Calculated properties

1. thermal ALD cycle Mo(CH2CHCH2)4/purge/O3/purge/H2/purge for Mo growth on Mo(110), doses: 10 Pa for 2 s then 100 Pa for 10 s then 100 Pa for 10 s, with 5 s purges: a mean-field microkinetic model on r²SCAN+rVV10//rev-vdW-DF2 (worse than guessing on published processes) (remark: this model missed its lab check; the precursor already loosens a ligand as it lands; the model has no sink for the precursor's carbon, so any that stays limits growth; saturation is unsure, as dense layers rebuild the surface; no growth of Mo, with solid MoO2 favoured; that may be false, as this functional puts deposition too far uphill; not yet steady) net Mo growth per cycle (300 °C) 0.00 atoms/nm²
2. thermal ALD of MoSi2 on Mo/Si-terminated tetragonal MoSi2(110) from Mo(C6H6)2, then SiCl4, then H2, doses: 10 Pa for 2 s then 100 Pa for 10 s then 100 Pa for 10 s, with 5 s purges: a mean-field microkinetic model on optB88-vdW//rev-vdW-DF2 (worse than guessing on published processes) (remark: this model missed its lab check; the model has no sink for the precursor's carbon, so any that stays limits growth; no growth of MoSi2, with solid C favoured; that may be false, as this functional puts deposition too far uphill) net Mo growth per cycle (400 °C) 0.00 atoms/nm², net Si growth per cycle (400 °C) 0.00 atoms/nm²
3. thermal ALD of Mo5Si3 on Si-terminated Mo5Si3(110) from MoBr4, then SiH3Cl, doses: 10 Pa for 2 s then 100 Pa for 10 s, with 5 s purges: a mean-field microkinetic model on r²SCAN+rVV10//rev-vdW-DF2 (worse than guessing on published processes) (remark: this model missed its lab check; growth from the precursor alone may be false; some by-products' volatility is assumed; no growth of Mo5Si3; that may be false, as this functional puts deposition too far uphill; the outcome rests on a by-product's vapour pressure, which is very unsure) net Mo growth per cycle (400 °C) 0.00 atoms/nm², net Si growth per cycle (400 °C) 0.00 atoms/nm²